First-principles data

Task: estimate the r2SCAN+rVV10 result for a substrate-free ZrO2 film 4 cation layers thick, cut parallel to the (001) plane of the tetragonal P42/nmc crystal (indexing cell 3.6 Å × 3.6 Å × 5.2 Å, H2O uptake of 2 per 26 Å² per side) (remark: not checked against measurements; the film left that phase as it relaxed, and what it became depends on the search).
Answer: mean d(M–OH) for surface OH bonded to 2 cations 2.21 Å and average Bader charge per surface OH group with 2 cation neighbors -0.69 e

Q: What does r2SCAN+rVV10 give for a vacuum-separated Hf0.5Zr0.5O2 (010) slab containing 6 cation planes and constructed from the non-centrosymmetric orthorhombic structure (space group Pca2_1) (spontaneous polarization along c, Hf/Zr/Hf/Zr plane sequence, top and bottom surfaces each with 1 HF added per 27 Å²) (remark: not checked against measurements)?
A: The mean d(M–OH) for surface OH bonded to 2 cations is 2.10 Å and the average Bader charge per surface OH group with 2 cation neighbors is -0.64 e.